Q: What does our DFT code (r²SCAN, Freysoldt) give for Cl (CN = 4) neighboring Ti and Si (Y$_2$O$_3$ host, Δμ(O) = −4 eV)?
A: The vertical excitation energy of the first trapped electron to the conduction band edge is 2.75 eV and the E$_B$ is 0.400 eV.

Q: What does DFT-PBEsol give for CsAu(IO$_3$)$_4$ [C2]?
A: The magnetic moment is 0.00 μB/atom.

Q: What does HSE06 defect energies with PBEsol corrections give for Cu$_2$O containing 10^17 Li atoms/cm³, grown at 688 °C and anion richness 1 (0 = anion-poor, 1 = anion-rich)?
A: The acceptor depth is 0.145 eV.

Q: What does DFT-PBE give for H3C–Si(O)–Si–OCH3 dimers at +1% strain?
A: The energy cost of strain and steric crowding is 1.14 eV per dimer and the electron removal energy is 4.13 eV.

Task: estimate the VASP (LDA) result for 60 nm of Si with 4×10²⁰ cm⁻³ P on 5×10¹⁸ cm⁻³ B, after 0.001 s at 1250 °C with 3 times the interstitials.
Answer: resistance per square 82.1 Ω/sq and active surface dopant concentration N$_s$ 35.4 10¹⁹ cm⁻³

Task: estimate the VASP (PBEsol, Makov-Payne) result for fourfold vacancy beside Sr in HfO2 at Δμ(O) = −3 eV.
Answer: energy depth of the first captured electron 1.23 eV, relaxation energy for the first trapped electron 1.03 eV and effective correlation energy U_eff 0.552 eV

Task: estimate the DFT-HSE06 result for BaBeS2 [P21/c].
Answer: calculated energy band gap 3.58 eV

Q: What does our DFT code (LDA) give for strained Si(111) (+2.5%) functionalized with ⅔ monolayer of H and ⅓ monolayer of I?
A: The grafting reaction energy is -0.274 eV per site, the ionization potential (IP) is 5.02 eV and the electron affinity (E$_{vac}$ − E$_C$) is 4.71 eV.

Q: What does DFT-r2SCAN give for the Ba-Pt-Sn compound BaPtSn$_3$ [I4mm]?
A: The volume is 27.1 Å³ per atom.

Q: What does DFT-r2SCAN give for the Ca-La-Ru-Ga compound CaLaRu$_2$Ga$_2$ [P4mm]?
A: The E$_{form}$ is -0.51 eV per atom.

Q: What does r²SCAN+rVV10 give for Li$_4$SnS$_4$ (lithium tin sulfide) [I$\bar{4}$2m]?
A: The crystal density is 2.39 g/cm^3, the ΔE vs. competing phases is 112 meV/atom and the E$_{coh}$ per atom is 3.58 eV per atom.
Experimentally, Li4SnS4 (orthorhombic, Pnma) has a density of 2.6 g/cm³ (100 K, X-ray density).

Q: What does DFT-r2SCAN give for the (10-10) surface of Ba3Ir2Ga [P63/mmc]?
A: The E$_{surf}$ is 0.54 J m⁻².

Q: What does DFT-r2SCAN give for the Gd-Co-Ga compound GdCoGa$_2$ [Cmmm]?
A: The E$_{form}$ is -0.51 eV per atom.

Task: estimate the DFT-PBE result for the α-W(310) surface.
Answer: E$_{surf}$ 3.76 J m⁻²
Measurements on W (Im-3m) find a mean surface energy of 2.9 J/m² (crystal-vapor).

Task: estimate the VASP (PBEsol with hybrid band edges) result for CuI doped to 10^15.5 cm⁻³ with sulfur and grown at 350 °C in 10^0 bar of hydrogen with the anion chemical potential a fraction 0.4 of the way from the anion-poor to the anion-rich limit (remark: hydrogen from H2 or its compound with the anion, whichever gives it the lower chemical potential).
Answer: log10 of the hole concentration in cm⁻³ 18.59, log10 of the compensating charge density in cm⁻³ 18.43, solid solubility as log10(atoms/cm³) 17.24 and supersaturation (μ − μ$_{sat}$) -0.110 eV

Task: estimate the DFT-r2SCAN result for TiN: the TiN(001) surface with 1 Al and 2 H added, structure 5fe7a7.
Answer: E$_{rel}$ (start = 0) -7.46 eV